Computed values

According to DFT-PBEsol, a single V adatom on the Mo(100) surface has a distance to the nearest Mo atom (at its lowest site) of 2.46 Å, a height above the clean surface's outermost atom (at its lowest site) of 1.32 Å, a Bader charge (at its lowest site) of 0.22 e and a magnitude of its Hirshfeld spin moment (at its lowest site) of 0.00 μB.